Calculated properties

Compound  System  Method  Remark  Harmonic wavenumber of the band's lowest mode [cm-1]  Harmonic wavenumber of the band's highest mode [cm-1]
(0001) face of beta-Si3N4 carrying 6.0 NH2 sites and 6.0 NH sites per nm²  band of the skeletal bend at C bonded to three C and Hf (mixed with the skeletal bend at CH bonded to two C and Hf; the lower in wavenumber of 2 such; 4 modes per cell) at the reacting site after the step N-H* + Hf(MeCp)2Me(OMe) → N-Hf(MeCp)2(OMe)* + CH4, 1.5 nm² per periodic cell  r2SCAN+rVV10  such values missed their lab check in r2SCAN+rVV10; the product may have lower forms; less sure, as it couples to atoms that were held  338  349
amorphous SiO2 with 4.1 OH per nm²  band of the Si-O stretch of OH bonded to Si (mixed with the motion of the slab's own bonds; the higher in wavenumber of 2 such; 2 modes per cell) at the reacting site after the step O-H* + Hf(NEtMe)4 → O-Hf(NEtMe)3* + HNEtMe, 1.5 nm² cell  r2SCAN+rVV10  such values missed their lab check in r2SCAN+rVV10; one small patch, and a learned potential made the glass; the product may have lower forms  971  993